Simulation summary

- Sn3GeC2Pb2 [No. 160]: SCAN+rVV10 (remark: doubtful: it includes the strain energy of another functional's geometry) energy of mixing ΔE_mix (reference states: Sn3Ge3Pb2 and Sn3C3Pb2, both in space group R3m) 161.0 meV atom⁻¹